Calculated properties

According to r2SCAN+rVV10, the reaction Hf* + Hdmae(g) → Hf(dmae)* + H* (on O) (dmae = 2-dimethylaminoethoxide) at a top Hf atom (originally bonded to 6 O) on bare monoclinic HfO2(-111) (1.31 nm² cell) (remark: not checked against measurements) has a reaction energy of the ligand's uptake of -2.80 eV.
According to r2SCAN+rVV10, the reaction Al(PMe3)* + PMe3(g) → Al(PMe3)2* at a top Al atom (originally bonded to 5 F) on amorphous AlF3 (1.39 nm² cell) (remark: not checked against measurements; a state may be metastable; one site of one small amorphous model) has a reaction energy of the ligand's uptake of -1.16 eV.
At the rev-vdW-DF2//r2SCAN+rVV10 level, the reaction AlBr* + F* + SiBr4(g) → AlBr2* + SiFBr3(g) at a top Al atom (originally bonded to 3 F and 3 O) on fluorinated alpha-Al2O3(0001), 10.2 F/nm² (rebuilt surface structure, A_cell = 1.37 nm²) (remark: not checked against measurements; the starting site has a lower form; the surface has many rebuilt forms, and lower ones may exist) shows a reaction energy of the ligand's uptake of -0.15 eV.
According to RPBE//r2SCAN+rVV10, the reaction HfCl2* + F* + SiCl4(g) → HfCl3* + SiFCl3(g) at a top Hf atom (originally bonded to already come out onto the surface, 6.3 Å from its site, and has 6 F) on m-HfO2(-111) fluorinated to 18.3 F per nm² (rebuilt surface structure, A_cell = 1.31 nm²) (remark: not checked against measurements; the surface has many rebuilt forms, and lower ones may exist; the surface is metastable, as it has a lower form) has a reaction energy of the ligand's uptake of -0.10 eV.
According to ωB97M-V//r2SCAN+rVV10, the reaction Zr(acac)* + F* + Sn(acac)2(g) → Zr(acac)2* + SnF(acac)(g) at the added Zr atom (originally bonded to 6 F) on β-ZrF4(100) with one added ZrF4 unit (1.54 nm² cell) (remark: not checked against measurements) has a reaction energy of the ligand's uptake of -0.77 eV.
At the RPBE//r2SCAN+rVV10 level, the reaction Zr(dmae)* + F* + Hdmae(g) → Zr(dmae)2* + HF(g) (dmae = 2-dimethylaminoethoxide) at a top Zr atom (originally bonded to 6 F) on β-ZrF4(100) (1.54 nm² cell) (remark: not checked against measurements; a state may be metastable) shows a reaction energy of the ligand's uptake of 1.18 eV.
At the ωB97M-V//r2SCAN+rVV10 level, the reaction Ni* + Hhfac(g) → Ni(hfac)* + H* (on O) at a top Ni atom (originally bonded to 5 O) on bare NiO(100) (1.38 nm² cell) (remark: not checked against measurements) shows a reaction energy of the ligand's uptake of -2.05 eV.
According to ωB97M-V//r2SCAN+rVV10, the reaction La* + F* + CH3OH(g) → La(OCH3)* + HF(g) at a top La atom (originally bonded to 9 F) on LaF3(0001) (1.33 nm² cell) (remark: not checked against measurements) has a reaction energy of the ligand's uptake of 0.52 eV.
According to rev-vdW-DF2//r2SCAN+rVV10, the reaction Hf* + NH3(g) → Hf(NH3)* at a top Hf atom (originally bonded to 6 F) on HfF4(100) facet (surface area of 1.52 nm² per cell) (remark: not checked against measurements) has a reaction energy of the ligand's uptake of -1.52 eV.
At the ωB97M-V//r2SCAN+rVV10 level, the reaction Zn(acac)* + F* + Hacac(g) → Zn(acac)2* + HF(g) at a top Zn atom (originally bonded to 4 F and 1 O) on fluorinated wurtzite ZnO (10-10) surface with an F coverage of 11.9 nm⁻² (surface area of 1.34 nm² per cell) (remark: not checked against measurements; crowded by its periodic images; the surface is metastable, as it has a lower form) shows a reaction energy of the ligand's uptake of -0.68 eV.
According to RPBE//r2SCAN+rVV10, the reaction In* + F* + H2(g) → InH* + HF(g) at a top In atom (originally bonded to 3 O and 3 F) on fluorinated bixbyite In2O3(111), with 3.4 F per nm² (1.78 nm² cell) (remark: not checked against measurements; a state may be metastable) has a reaction energy of the ligand's uptake of 1.26 eV.
According to r2SCAN+rVV10, the reaction Ga* + F* + Hacac(g) → Ga(acac)* + HF(g) at a top Ga atom (originally bonded to 3 F and 2 O) on fluorinated β-Ga2O3(010), θ(F) = 11.6 nm⁻² (surface area of 1.37 nm² per cell) (remark: not checked against measurements; the surface is metastable, as it has a lower form) has a reaction energy of the ligand's uptake of -1.06 eV.